Within transition-state theory on ωB97M-V//r²SCAN+rVV10, Mo(CO)6 adsorbed on a full inhibitor layer of 2,2,6,6-tetramethyl-3,5-heptanedione (enol) (bound by Hthd + OH* → C11H19O2* + H2O; 1.4 per nm²), less one molecule per cell, on a-SiO2 (4.1 OH/nm²) (1.45 nm² cell) (remark: not checked against measurements; one patch of a glass that a learned potential made; the slab has a lower form; with estimated vibrations) is found to have an Arrhenius activation energy for molecular desorption (250 °C) of 0.77 eV, a log10(k_des/s⁻¹) for molecular desorption at 150 °C of 7.2, a log10(k_des/s⁻¹) for molecular desorption at 250 °C of 9.0 and a log10(k_des/s⁻¹) for molecular desorption at 350 °C of 10.1.